formula, space group, system, method, remark, result
monoclinic ordered AgIn0.5Ga0.5Se2, C2, "neutral Se-on-In antisite (Se_In), biaxially strained by +2.4% in the (110) plane, cell of 32 atoms", HSE06@PBE, -, net spin moment of the cell 0.999 μB; largest spin moment on one atom 0.122 μB
trigonal HfSSe, P-3m1, "substitutional Ge on the Hf site (Ge_Hf) (next to 6 S), 1 out of 8", DFT-LDA, -, net spin moment of the cell 0.000 μB; largest spin moment on one atom 0.000 μB
In4AlP3As2, Cm, "neutral In-on-As antisite (site 2 of 2), 30-atom cell", DFT-LDA, "doubtful: the moment doesn't fit the electron count, so bands are partly filled on this k-mesh", net spin moment of the cell 0.667 μB; largest spin moment on one atom 0.166 μB
WMoS2Se2, P-6m2, "neutral W vacancy, 24-atom cell", HSEsol, doubtful, net spin moment of the cell 0.000 μB
cubic K4SnTe4, P-43m, "neutral Sn monovacancy (V_Sn), simulation box of 36 atoms", DFT (PBEsol), -, net spin moment of the cell 4 μB; largest spin moment on one atom 0.266 μB
rhombohedral BiSb3Se2Te4, R3m, "substitutional Mg on the Sb site (Mg_Sb) (site 2 of 3), 16.7% Mg substitution", LAK, doubtful, net spin moment of the cell 0.135 μB; largest spin moment on one atom 0.020 μB
trigonal ordered In0.25Ga0.75Se, P3m1, "substitutional Pb on the Ga site (Pb_Ga) (site 3 of 3), 1 out of 12", DFT (PBEsol), "doubtful: the moment doesn't fit the electron count, so bands are partly filled on this k-mesh", net spin moment of the cell 0.548 μB; largest spin moment on one atom 0.091 μB
rhombohedral AlBNP, R3m, "neutral Al-on-P antisite (Al_P), simulation box of 28 atoms", PBE+D3(BJ), doubtful, net spin moment of the cell 0.217 μB; largest spin moment on one atom 0.018 μB
orthorhombic FeTeSe, Pmn2_1, "substitutional Mn on the Fe site (Mn_Fe), 25% Mn substitution", LAK, "doubtful: the moment doesn't fit the electron count, so bands are partly filled on this k-mesh", net spin moment of the cell 8.779 μB; largest spin moment on one atom 3.296 μB
tetragonal AgCuIn2Te4, I-4, "substitutional Pb on the In site (Pb_In) (site 1 of 2), 1 out of 8", DFT (PBE), doubtful, net spin moment of the cell 0.493 μB; largest spin moment on one atom 0.037 μB
cubic Na2PtH6, Fm-3m, "substitutional Pb on the Na site (Pb_Na), 1 out of 8", r2SCAN meta-GGA, doubtful, net spin moment of the cell 0.333 μB; largest spin moment on one atom 0.024 μB
β-InSe, -, "substitutional P on the Se site (P_Se), 1 out of 16", PBE+D3(BJ), "doubtful: the moment doesn't fit the electron count, so bands are partly filled on this k-mesh", net spin moment of the cell 0.555 μB; largest spin moment on one atom 0.071 μB
Al4TeSeS2, P3m1, "P substituting for S (site 1 of 2), 1 in 8", PBE+D4, doubtful, net spin moment of the cell 0.312 μB; largest spin moment on one atom 0.140 μB
Sr3HfTi2O9, P-3m1, "Bi substituting for Ti, 1 in 4", r2SCAN meta-GGA, -, net spin moment of the cell 1 μB; largest spin moment on one atom 0.218 μB
orthorhombic ordered Hf0.75Ti0.25O2, Fmm2, "substitutional Bi on the Hf site (Bi_Hf) (8-fold site), 1 out of 6", PW91, "doubtful: the moment doesn't fit the electron count, so bands are partly filled on this k-mesh", net spin moment of the cell 0.665 μB; largest spin moment on one atom 0.091 μB
trigonal ordered Cd0.25Zn0.75S0.5Se0.5, P3m1, "substitutional P on the S site (P_S) (next to 4 Zn), 1 out of 8", DFT-LDA, doubtful, net spin moment of the cell 0.000 μB; largest spin moment on one atom 0.000 μB
ordered In0.5Ga0.5Se0.5Te0.5, -, "substitutional Ge on the Ga site (Ge_Ga) in a sheet, 1 out of 9", r2SCAN meta-GGA, doubtful, net spin moment of the cell 0.500 μB; largest spin moment on one atom 0.080 μB
cadmium dolomite (Mg0.5Cd0.5CO3), -, "substitutional B on the C site (B_C), 1 out of 8", DFT (PBE), -, net spin moment of the cell 0.999 μB; largest spin moment on one atom 0.193 μB
trigonal GaAlNP, P3m1, "neutral P monovacancy (V_P), simulation box of 36 atoms", DFT (PBE), doubtful, net spin moment of the cell 0.000 μB; largest spin moment on one atom 0.000 μB
stishovite (SiO2), P4_2/mnm, "neutral Si monovacancy (V_Si), biaxially strained by -3.6% in the (001) plane, cell of 24 atoms", DFT (PBE), "doubtful: the moment doesn't fit the electron count, so bands are partly filled on this k-mesh", net spin moment of the cell 3.355 μB; largest spin moment on one atom 0.508 μB
triclinic Hf2ZrSi3N8, P1, "neutral N monovacancy (V_N) (site 1 of 8), simulation box of 28 atoms", r2SCAN meta-GGA, -, net spin moment of the cell 1 μB; largest spin moment on one atom 0.059 μB
rhombohedral LaBiFe2O6, R3, "substitutional Cd on the Fe site (Cd_Fe) (site 1 of 2), 1 out of 6", RPBE, -, net spin moment of the cell 4 μB; largest spin moment on one atom 3.778 μB
tetragonal ordered CuIn0.5Al0.5S2, I-4, "substitutional Co on the Cu site (Co_Cu) (site 1 of 2), 1 out of 8", PBE+U, -, net spin moment of the cell 1.999 μB; largest spin moment on one atom 1.861 μB
HfSnS4, P-3m1, "As substituting for S (next to 3 Hf), 1 in 16", optB88-vdW, doubtful, net spin moment of the cell 0.303 μB; largest spin moment on one atom 0.112 μB